First-principles data

hybrid DFT (HSE06) run on trigonal zinc oxide [P3m1, #156], biaxial ε_∥ = +2.4%, (0001) plane finished: ε_zz (z normal to the (0001) plane) = -1.999 %
PET-OMat-S (machine-learned potential) run on Cd4S2SeTe [C2/m] (remark: without LO-TO splitting) finished: highest optical phonon frequency at Γ = 207 cm-1
r2SCAN+D3(BJ) run on rhombohedral CdHg3ZnS5 [R3m, #160] finished: V/N = 24.2 Å3/atom
DFT (PBEsol) run on monoclinic rhenium sulfide selenide [P2/m, #10] (remark: doubtful: it includes the strain energy of another functional's geometry) finished: enthalpy of formation = -0.43 eV/atom